BaCaS₄Sn in I-4 by DFT-r2SCAN => largest principal effective mass of holes 2.14 m₀, m*_DOS,h 1.42 m₀, energy separation between the highest and second-highest valence bands at the VBM k-point 0.26 eV, smallest energy separation to the next band among states near the valence band maximum 0.17 eV, electron–hole mass asymmetry (larger mean mass divided by smaller) 1.79, larger of the average electron and hole effective masses 2.16 m₀
Ga₂Mg₂S₃Se₂ in P-3m1 by r²SCAN+rVV10 (remark: or more) => largest principal effective mass of holes 50 m₀
La₂O₇Pb₂ in Fd-3m by DFT-r2SCAN => largest principal effective mass of holes 2.12 m₀, energy separation between the highest and second-highest valence bands at the VBM k-point 0.00 eV, closest approach in energy of the next band to the lowest conduction band in the vicinity of the CBM 2.30 eV, smallest energy separation to the next band among states near the valence band maximum 0.00 eV, magnitude of the exchange splitting of the conduction band edge 0.00 eV, splitting between the spin-up and spin-down valence band maxima 0.00 eV
delafossite CuO₂Sc in R-3m by DFT-r2SCAN => largest principal effective mass of holes 5.87 m₀, energy separation between the highest and second-highest valence bands at the VBM k-point 0.65 eV, closest approach in energy of the next band to the lowest conduction band in the vicinity of the CBM 1.40 eV, smallest energy separation to the next band among states near the valence band maximum 0.55 eV, larger of the average electron and hole effective masses 2.23 m₀, electron–hole mass asymmetry (larger mean mass divided by smaller) 2.98
S₄SbTl₂Y in P2/m by DFT-PBE => largest principal effective mass of holes 0.68 m₀, m*_DOS,h 0.49 m₀, energy separation between the highest and second-highest valence bands at the VBM k-point 1.09 eV, smallest energy separation to the next band among states near the valence band maximum 0.87 eV, m*_max (electrons and holes, all directions) 0.85 m₀
Cu₃K₂NaP₂ in R-3m by DFT-r2SCAN => largest principal effective mass of holes 17.33 m₀, m*_DOS,h 4.45 m₀, energy separation between the highest and second-highest valence bands at the VBM k-point 0.00 eV, smallest energy separation to the next band among states near the valence band maximum 0.00 eV
Cd₂P₂Se₆ in R-3 by r²SCAN+rVV10 (remark: or more) => largest principal effective mass of holes 50 m₀
ClInS₄Sb₂ in C2/m by r²SCAN+rVV10 => largest principal effective mass of holes 4.56 m₀, energy separation between the highest and second-highest valence bands at the VBM k-point 0.28 eV, closest approach in energy of the next band to the lowest conduction band in the vicinity of the CBM 0.03 eV, smallest energy separation to the next band among states near the valence band maximum 0.07 eV, electron mass mn* along the lightest direction parallel to the layers 0.19 m₀, conduction-band effective mass ratio in the layer plane (heaviest to lightest direction) 6.4
Al₄GaO₂₀Sb₅ in C2/m by DFT-r2SCAN => largest principal effective mass of holes 1.80 m₀, energy separation between the highest and second-highest valence bands at the VBM k-point 0.68 eV, closest approach in energy of the next band to the lowest conduction band in the vicinity of the CBM 1.98 eV, smallest energy separation to the next band among states near the valence band maximum 0.45 eV, magnitude of the exchange splitting of the conduction band edge 0.00 eV, splitting between the spin-up and spin-down valence band maxima 0.00 eV
Zr2RhIrBi2 in P-4m2 by r²SCAN+rVV10 => largest principal effective mass of holes 0.56 m₀, energy separation between the highest and second-highest valence bands at the VBM k-point 0.00 eV, closest approach in energy of the next band to the lowest conduction band in the vicinity of the CBM 0.23 eV, smallest energy separation to the next band among states near the valence band maximum 0.00 eV, larger of the average electron and hole effective masses 0.56 m₀
Bi₂GeO₅ in Cmc2₁ by DFT-r2SCAN => largest principal effective mass of holes 5.90 m₀, energy separation between the highest and second-highest valence bands at the VBM k-point 0.49 eV, closest approach in energy of the next band to the lowest conduction band in the vicinity of the CBM 1.10 eV, smallest energy separation to the next band among states near the valence band maximum 0.26 eV
AsO₈PSb₂ in P-1 by DFT-r2SCAN => largest principal effective mass of holes 3.64 m₀, energy separation between the highest and second-highest valence bands at the VBM k-point 0.03 eV, closest approach in energy of the next band to the lowest conduction band in the vicinity of the CBM 0.05 eV, larger of the average electron and hole effective masses 1.84 m₀, electron–hole mass asymmetry (larger mean mass divided by smaller) 1.60
Cs2HgPdI6 in I4/mmm by r²SCAN+rVV10 => largest principal effective mass of holes 3.03 m₀, energy separation between the highest and second-highest valence bands at the VBM k-point 0.15 eV, closest approach in energy of the next band to the lowest conduction band in the vicinity of the CBM 1.19 eV, smallest energy separation to the next band among states near the valence band maximum 0.02 eV, m*_max (electrons and holes, all directions) 3.03 m₀, DOS effective mass (electron or hole, whichever is larger) 3.06 m₀
BaGaOSb in Cmcm by DFT-r2SCAN => largest principal effective mass of holes 3.19 m₀, energy separation between the highest and second-highest valence bands at the VBM k-point 0.84 eV, closest approach in energy of the next band to the lowest conduction band in the vicinity of the CBM 1.07 eV, smallest energy separation to the next band among states near the valence band maximum 0.76 eV, magnitude of the exchange splitting of the conduction band edge 0.00 eV, splitting between the spin-up and spin-down valence band maxima 0.00 eV
O₈Rb₂V₂Zr in P-3 by DFT-r2SCAN => largest principal effective mass of holes 16.68 m₀, energy separation between the highest and second-highest valence bands at the VBM k-point 0.21 eV, closest approach in energy of the next band to the lowest conduction band in the vicinity of the CBM 0.00 eV, smallest energy separation to the next band among states near the valence band maximum 0.00 eV
AlGaIn₂O₆ in P-6m2 by DFT-r2SCAN => largest principal effective mass of holes 4.17 m₀, energy separation between the highest and second-highest valence bands at the VBM k-point 0.44 eV, closest approach in energy of the next band to the lowest conduction band in the vicinity of the CBM 1.81 eV, smallest energy separation to the next band among states near the valence band maximum 0.25 eV, magnitude of the exchange splitting of the conduction band edge 0.00 eV, splitting between the spin-up and spin-down valence band maxima 0.00 eV
In₂P₂Sr in R-3m by DFT-r2SCAN => largest principal effective mass of holes 0.61 m₀, energy separation between the highest and second-highest valence bands at the VBM k-point 1.15 eV, closest approach in energy of the next band to the lowest conduction band in the vicinity of the CBM 0.95 eV, smallest energy separation to the next band among states near the valence band maximum 1.06 eV
Tl2Pb2O3 in I213 by DFT-r2SCAN => largest principal effective mass of holes 1.00 m₀, energy separation between the highest and second-highest valence bands at the VBM k-point 1.00 eV, closest approach in energy of the next band to the lowest conduction band in the vicinity of the CBM 0.00 eV, smallest energy separation to the next band among states near the valence band maximum 0.74 eV, magnitude of the exchange splitting of the conduction band edge 0.00 eV, splitting between the spin-up and spin-down valence band maxima 0.00 eV
KSnSb in P63mc by r²SCAN+rVV10 => largest principal effective mass of holes 1.21 m₀, energy separation between the highest and second-highest valence bands at the VBM k-point 0.73 eV, closest approach in energy of the next band to the lowest conduction band in the vicinity of the CBM 0.49 eV, smallest energy separation to the next band among states near the valence band maximum 0.59 eV, larger of the average electron and hole effective masses 0.34 m₀, electron vs. hole anisotropy contrast 20.1
CrLiSe₂ in P-3m1 by DFT-r2SCAN => largest principal effective mass of holes 4.10 m₀, energy separation between the highest and second-highest valence bands at the VBM k-point 0.07 eV, closest approach in energy of the next band to the lowest conduction band in the vicinity of the CBM 0.13 eV, smallest energy separation to the next band among states near the valence band maximum 0.00 eV
IInS₄Sb₂ in C2/m by r²SCAN+rVV10 => largest principal effective mass of holes 3.16 m₀, energy separation between the highest and second-highest valence bands at the VBM k-point 0.07 eV, closest approach in energy of the next band to the lowest conduction band in the vicinity of the CBM 0.27 eV, smallest energy separation to the next band among states near the valence band maximum 0.00 eV, mean valence-band hole mass parallel to the layers 1.41 m₀
O₄Tl₃V in P-3 by r²SCAN+rVV10 => largest principal effective mass of holes 1.30 m₀, energy separation between the highest and second-highest valence bands at the VBM k-point 0.30 eV, closest approach in energy of the next band to the lowest conduction band in the vicinity of the CBM 0.01 eV, smallest energy separation to the next band among states near the valence band maximum 0.15 eV, magnitude of the exchange splitting of the conduction band edge 0.00 eV, splitting between the spin-up and spin-down valence band maxima 0.00 eV
Ga₂Se₄Zn in Pmm2 by DFT-r2SCAN => largest principal effective mass of holes 31.28 m₀, energy separation between the highest and second-highest valence bands at the VBM k-point 1.41 eV, closest approach in energy of the next band to the lowest conduction band in the vicinity of the CBM 1.28 eV, smallest energy separation to the next band among states near the valence band maximum 0.79 eV, magnitude of the exchange splitting of the conduction band edge 0.00 eV, splitting between the spin-up and spin-down valence band maxima 0.00 eV
I₂Sn in Pnma by r²SCAN+rVV10 => largest principal effective mass of holes 1.812 m₀, energy separation between the highest and second-highest valence bands at the VBM k-point 0.24 eV, limited density-of-states mass mde for electrons 1.26 m₀
O₄VY in I4₁/amd by DFT-r2SCAN => largest principal effective mass of holes 6.99 m₀, energy separation between the highest and second-highest valence bands at the VBM k-point 0.39 eV, closest approach in energy of the next band to the lowest conduction band in the vicinity of the CBM 0.62 eV, smallest energy separation to the next band among states near the valence band maximum 0.08 eV, magnitude of the exchange splitting of the conduction band edge 0.00 eV, splitting between the spin-up and spin-down valence band maxima 0.00 eV
Bi2MgTe4 in R-3m by r²SCAN+rVV10 => largest principal effective mass of holes 0.61 m₀, m*_DOS,h 0.43 m₀, energy separation between the highest and second-highest valence bands at the VBM k-point 0.72 eV, smallest energy separation to the next band among states near the valence band maximum 0.52 eV
CaI₄PbSb₂ in P3m1 by r²SCAN+rVV10 => largest principal effective mass of holes 4.37 m₀, energy separation between the highest and second-highest valence bands at the VBM k-point 0.99 eV, closest approach in energy of the next band to the lowest conduction band in the vicinity of the CBM 0.68 eV, smallest energy separation to the next band among states near the valence band maximum 0.94 eV, average in-plane electron effective mass 0.12 m₀
LiO₄Re in P2/c by DFT-r2SCAN => largest principal effective mass of holes 6.85 m₀, energy separation between the highest and second-highest valence bands at the VBM k-point 0.36 eV, closest approach in energy of the next band to the lowest conduction band in the vicinity of the CBM 0.17 eV, smallest energy separation to the next band among states near the valence band maximum 0.07 eV, magnitude of the exchange splitting of the conduction band edge 0.00 eV, splitting between the spin-up and spin-down valence band maxima 0.00 eV
Ca₂Sb₂Sr in P-3m1 by r²SCAN+rVV10 => largest principal effective mass of holes 1.83 m₀, energy separation between the highest and second-highest valence bands at the VBM k-point 0.48 eV, closest approach in energy of the next band to the lowest conduction band in the vicinity of the CBM 0.80 eV, smallest energy separation to the next band among states near the valence band maximum 0.37 eV, magnitude of the exchange splitting of the conduction band edge 0.00 eV, splitting between the spin-up and spin-down valence band maxima 0.00 eV
Cd₂O₆SbY in R3 by DFT-r2SCAN => largest principal effective mass of holes 4.27 m₀, m*_DOS,h 6.17 m₀, energy separation between the highest and second-highest valence bands at the VBM k-point 0.00 eV, smallest energy separation to the next band among states near the valence band maximum 0.00 eV
Ag₂S in Cmcm by r²SCAN+rVV10 => largest principal effective mass of holes 2.771 m₀, energy separation between the highest and second-highest valence bands at the VBM k-point 0.67 eV, limited density-of-states mass mde for electrons 0.43 m₀ [lab value: Ag2S (β): hole mass = 0.23 m_e]
ZnGa2O4 in I-42d by DFT-r2SCAN => largest principal effective mass of holes 5.62 m₀, energy separation between the highest and second-highest valence bands at the VBM k-point 0.00 eV, closest approach in energy of the next band to the lowest conduction band in the vicinity of the CBM 3.63 eV, smallest energy separation to the next band among states near the valence band maximum 0.00 eV